The reaction Hf(NMe2)4 → C8H23HfN4* + H* (by C-H scission; Hf(NMe2)4 = tetrakis(dimethylamido)hafnium) at a full inhibitor layer of trimethoxy(propyl)silane (bound by Si(nPr)(OMe)3 → SiC5H13O2* + CH3O*; 1.3 per nm²) on pristine C54-TiSi2(001) (lateral cell area: 1.57 nm²) was studied in rev-vdW-DF2//r2SCAN+rVV10 (remark: not checked against measurements; the slab has a lower form), where its energy change of reaction from isolated reactants to adsorbed products equals 0.14 eV.
Within LAK + Landauer transport, the Σ9 (110) twist grain boundary in fcc Ir (remark: the same calculation in r2SCAN missed its lab check) is found to have a specific resistance of 0.568 fΩ m², a mean electron reflection probability of 52.9 % and a Landauer–Büttiker conductance per unit area of 0.9321 ×10¹⁵ S/m².
gaseous CrS2⁺ (rearranged, cation of: chromium disulfide) was studied in ωB97M-V//ωB97X-D3(BJ) (remark: spin-contaminated), where its spin multiplicity of the ground state equals 4.
a pair of neutral C and Rb atoms in vacuum (positive sign corresponds to δ+ on Rb, lowest electronic state obtained) was studied in scalar-relativistic r2SCAN, where its dipole moment at a separation of 0.9 Å equals 2.46 D, its dipole moment at a separation of 1 Å equals 3.34 D, its dipole moment at a separation of 1.1 Å equals 4.15 D, its dipole moment at a separation of 1.2 Å equals 4.81 D, its dipole moment at a separation of 1.3 Å equals 5.27 D and its dipole moment at a separation of 1.4 Å equals 5.57 D.
The reaction Si2H6(g) → Si2H5* + H* (dissociative adsorption) at the two atoms of one dimer (bare Si and bare Si) on clean Si0.5Ge0.5(001) surface with (2×1) periodicity (2.46 nm² slab cell) was studied in transition-state theory on r2SCAN+rVV10 (remark: this method missed its lab check on barriers; one random arrangement of the alloy), where its log rate (base 10, s⁻¹ per free site) with the gas at 1 Torr as the initial state, at 400 °C equals 3.8, its log rate (base 10, s⁻¹ per free site) with the gas at 1 Torr as the initial state, at 600 °C equals 3.4, its log rate (base 10, s⁻¹ per free site) with the gas at 1 Torr as the initial state, at 800 °C equals 3.1, its log rate (base 10, s⁻¹ per free site) with the gas at 1 Torr as the initial state, at 1000 °C equals 2.9, its common logarithm of the rate constant in s⁻¹ for the adsorbed reactant to cross the barrier at 400 °C equals 10.0 and its common logarithm of the rate constant in s⁻¹ for the adsorbed reactant to cross the barrier at 600 °C equals 10.5.
the adsorption system BH2OC(CH3)(CHC(CH3)(O)) on molybdenum (321) was studied in detailed balance with unit sticking on optB88-vdW//rev-vdW-DF2 (remark: the same calculation in rev-vdW-DF2 missed its lab check on binding energies), where its log10 k_des(200 °C) in s⁻¹ equals -17.5, its log10 k_des(300 °C) in s⁻¹ equals -11.1 and its log10 k_des(400 °C) in s⁻¹ equals -6.6.
An O atom (bonded to 2 Ga and 1 Zn; 3.71 Å from the defect) at interstitial H (charge +1; as a hydroxyl; nearest metals Ga at 2.4 Å, In at 2.7 Å, In at 2.7 Å, Ga at 3.0 Å and Zn at 3.3 Å) in amorphous In-Ga-Zn-O (In:Ga:Zn = 1:3:2) was studied in HSE06 on r2SCAN geometries (remark: such values missed their lab check; a learned potential made the glass), where its ¹⁷O quadrupolar coupling constant C_Q equals 5.73 MHz.
Within RPBE, the point defect Cd_Al in aluminum (Fm-3m) (remark: the same calculation in PBEsol missed its lab check) is found to have an isotropic elastic dipole (positive for lattice expansion) of 3.7 eV.
wurtzite Al0.75Sc0.25N co-doped with Mg (8.33% of cation sites) and Ti (8.33% of cation sites) (no applied stress, one SQS realization with cell contents Al28Sc12Ti4Mg4N48) was studied in LDA (remark: not checked against measurements), where its unit-cell edge length a equals 3.256 Å and its c-axis lattice parameter equals 4.892 Å.
Within rev-vdW-DF2, CH3CCN(CH3)CH3/NiAl(110) with mixed Al/Ni termination (remark: this method missed its lab check on binding energies) is found to have an adsorption free energy in the harmonic approximation at 200 °C and 10 Pa of -0.71 eV, an adsorption free energy in the harmonic approximation at 300 °C and 10 Pa of -0.39 eV and an adsorption free energy in the harmonic approximation at 400 °C and 10 Pa of -0.07 eV.
Ru/RuAl(110) (single adatom, bare surface) was studied in rev-vdW-DF2 (remark: functionals disagree on its spin), where its closest Ru separation at the energetically most favourable adsorption site equals 2.33 Å, its adatom z coordinate at its ground-state site, with the clean surface's topmost atom at z = 0 equals 1.62 Å, its QTAIM (Bader) charge at the minimum-energy site equals -0.68 e and its absolute Hirshfeld spin moment of the adatom at its most stable site equals 0.00 μ_B.
An O atom (bonded to 2 In and 1 Zn; to 3 In and 1 Zn without the defect; 2.57 Å from the defect) at an O vacancy holding one H (charge -1; as H on metal; the missing O was bonded to 2 In and 1 Ga; nearest metals Ga at 1.9 Å, In at 2.2 Å, In at 2.5 Å, In at 3.5 Å and In at 3.7 Å) in amorphous In-Ga-Zn-O (In:Ga:Zn = 3:1:1) was studied in LAK on r2SCAN geometries (remark: such values missed their lab check; a learned potential made the glass; it may ionize in a larger cell; metals trap two of the electrons, and in HSE06 such forms are almost never as stable as charge +1), where its ¹⁷O quadrupolar coupling constant C_Q equals 2.22 MHz.
single Hf atom on freestanding 1H-NbS2 monolayer with one S vacancy in the top S layer was studied in RPBE on rev-vdW-DF2 geometries (remark: not checked against measurements), where its through-sheet diffusion barrier from above, starting at the landing site equals 1.79 eV and its activation energy for passing through the sheet from below, starting from the landing site equals 1.97 eV.
Within r2SCAN+rVV10, a 3-atom Pt cluster on bare NiSi(010), in the setting Pnma, whose b is the shortest axis (lowest energy found, reactions with the surface allowed) (remark: may include a change of the surface itself; it reacts with the surface, and a lower structure may well be missing; the thin slab distorts; the surface is metastable, as it has a lower form) is found to have a smallest Pt-Pt separation within the cluster of 2.82 Å, a minimum distance to surface Si atoms of 2.29 Å, a total Bader charge of the cluster of -3.30 e, a Σm_Hirshfeld over the cluster atoms (spin only) of 0.0 μ_B and a binding energy of the cluster to the surface, relative to the free cluster in the same frozen geometry (positive if bound) of 17.61 eV.
Within HSE06-D3(BJ)//r2SCAN+rVV10, the reaction O-H* + Ga(NMe2)3 → O-Ga(NMe2)2* + HNMe2 (first ligand exchange) on hydroxylated wz-ZnO(0001) with 5.6 bridging OH per nm² (1.08 nm² slab cell) (remark: not checked against measurements; the polar slab has an unscreened field) is found to have a binding energy before reaction (negative if bound) of -2.71 eV, an energy of the separated products relative to the separated reactants of -2.33 eV, a reaction energy at the most stable site found, from separated reactants to separated products of -2.42 eV, an energy change from separated reactants to products still adsorbed on the surface of -3.21 eV and an E_des of the gaseous product of 0.88 eV.
Within one-shot HSE06 on r2SCAN+rVV10 orbitals and geometries, an unsupported (-101) nanosheet comprising 8 cationic layers of m-ZrO2 (P21/c) (3 NH3 adsorbed on each surface per 35 Å² cell) (remark: not checked against measurements; some molecules are loosely bound and turn easily; sensitive to the arrangement of H; the k-mesh can miss a band edge) is found to have an electron affinity E_ea of the termination with the higher vacuum energy, using the bulk conduction band edge of 0.28 eV and a bulk-based EA of the surface with the lower E_vac of -0.20 eV.